NbVW [P3̄m1] / PET-MAD-S 1.6 (machine-learned potential) / θD^el: 269.1 K
Zr₂V₂CN [P2/m] / r2SCAN+D3(BJ) / θD^el: 550.2 K